Simulation summary

Calculations on CaGaBSnO6 in R3 with HSE yield a formation energy of -2.21 eV per atom. Calculations on NaLi2Sb(110) in Fm-3m (7.2 Å film) with r2SCAN+rVV10 yield a theoretical smallest direct gap of 0.784 eV. Calculations on zinc-site indium (In_Zn) in Pd5Zn2Si in Pbam (1 in 8) with HISS yield a density of states within about 0.4 eV of the Fermi level of 0.226 states/eV per atom. With r²SCAN, we obtain for a (010) film of Fe2P2O7 (iron(II) pyrophosphate) (about 12 Å thick, with Sn for the outermost Fe) an ionization potential of 4.21 eV. Calculations on K4CdBi2(11-20) in R-3m (15.2 Å film) with GGA-PBEsol yield an electron affinity of 2.88 eV. With r²SCAN, we obtain for Ag2HgGeSe3Te in Cm a lattice constant a of 8.620 Å, a lattice constant b of 8.448 Å, a lattice constant c of 7.424 Å, a density of 6.361 g/cm³, a mean distance to the nearest neighbour of 2.520 Å and a β of the conventional cell of 124.5 °. With N12, we obtain for Sr2CoTcO6(100) in I4/m (10.9 Å film) (remark: not the ground state) a density of states within about 0.2 eV of the Fermi level of 0.402 states/eV per atom, a spin polarisation near the Fermi level of -96.54 % and a largest spin moment on one atom of 2.360 μB. With r2SCAN+D3(BJ), we obtain for a sheet of Hf3TiS4Se4 in Pm (2 layers) an ionization potential of 6.02 eV. With GGA-PBEsol, we obtain for a neutral silver vacancy defect (Vac_Ag) in Fe2Pt9Ag in P4/mmm (48-atom cell) a density of states within about 0.4 eV of the Fermi level of 0.942 states/eV per atom, a spin polarisation near the Fermi level of -19.03 % and a largest spin moment on one atom of 3.289 μB. With mBEEF, we obtain for vanadium-site titanium (Ti_V) in VWMoMn in F-43m (1 in 8) (remark: doubtful: the moment doesn't fit the electron count, so bands are partly filled on this k-mesh) a net spin moment of the cell of 4.317 μB and a largest spin moment on one atom of 2.591 μB. With r²SCAN, we obtain for the (010) surface of Co2Pt2Cu in Imm2 (5.4 Å film) a net magnetic moment of 0.96 μB per atom. With GGA-PBEsol, we obtain for CaIrGaAl in R3m a theoretical band gap of 0.00 eV. Calculations on BaPtTe in Cmcm with GGA-PBEsol yield a volume of 28.1 Å³ per atom. Calculations on Zn substituting for Ni in Zr3Ni in Cmcm (1 in 6) with HSE (remark: doubtful: it includes the strain energy of another functional's geometry) yield a substitution energy of 0.79 eV. With r2SCAN+D3(BJ)-ATM, we obtain for fluorine-site oxygen (O_F) in RbAgPtF6 in P312 (16.7% O) a theoretical widest gap near the Fermi level of 1.358 eV and a theoretical gap between filled and empty levels of 0.621 eV. Calculations on a sheet of Li2PdI6 in P-31m (1 layer) with HISS+SOC yield a theoretical band gap of 1.30 eV. Calculations on Rb8SiGeO8 in P1 with MACE-MPA-0 (machine-learned potential) yield a volume of 21.5 Å³ per atom. Calculations on Ta2Nb2CN(11-20) in P3m1 (7.8 Å film) with r2SCAN+rVV10 yield a work function of 3.61 eV. Calculations on a neutral oxygen interstitial defect (O_i) in Pt2Pd9Ag in P4/mmm (24-atom cell, from the pure elements) with r2SCAN+rVV10 yield a formation energy of 1.04 eV. Calculations on CoB (cobalt monoboride) in Pnma with r2SCAN+rVV10 yield a formation energy of -0.31 eV per atom. With HSE, we obtain for RbAg2Cl3(010) in Immm (8.2 Å film) an electron affinity of 2.95 eV. With GGA-PBEsol, we obtain for Sc6Sb5Se(010) in C2/m (6.1 Å film) a theoretical band gap of 0.00 eV. Calculations on Zn2Ge2Sb3P in C2 with GGA-PBEsol yield a bulk modulus of 58 GPa. Calculations on the (101) surface of Fe5Al4Si in P4/mmm (8.3 Å film) with GGA-PBEsol (remark: doubtful) yield a density of states within about 0.2 eV of the Fermi level of 0.789 states/eV per atom, a spin polarisation near the Fermi level of -2.21 % and a largest spin moment on one atom of 2.732 μB.